* OsRuB4 in Pmm2, (110) slab, 12.2 Å thick layer: DFT (PBEsol) surface energy σ 2.4 J/m²
* ZrSi2N4 in Pm: MACE-MPA-0+D3(BJ) (machine-learned potential) cell volume per atom 12 Å³ per atom
* CsRbKScH6 in F-43m: DFT (PBEsol) electron effective mass 0.78 m0
* W3Mo5N8 in Pm, neutral W(Mo) defect (site 2 of 5), 32-atom supercell, referenced to the pure elements: r2SCAN+rVV10 (remark: doubtful: it includes the strain energy of another functional's geometry) defect formation enthalpy ΔHf 0.6 eV